Simulation summary

compound; case; theory; remark; thermodynamic threshold (T = 0 K) [eV]
reaction Al(OAc)3(g) + e⁻ → Al(OAc)2⁺(g) + OAc⁻(g) + e⁻; -; B2GP-PLYP-D3(BJ)//ωB97X-D3(BJ); not checked against measurements; 8.21
the gas-phase dissociative ionization e⁻ + Si5H12 → Si(SiH3)3⁺ + SiH3 + 2 e⁻; -; CCSD(T)//ωB97X-D3(BJ); not checked against measurements; 10.38
gas-phase dissociative ionization e⁻ + TiF(NMe2) → TiF⁺ + NMe2 + 2 e⁻; -; CCSD(T)//ωB97X-D3(BJ); not checked against measurements; 10.72
the gas-phase dissociative electron attachment e⁻ + OAc → CO2 + CH3⁻; parent molecule: the neutral radical of the acetato ligand; PBE0-D3(BJ)//ωB97X-D3(BJ); not checked against measurements; -0.37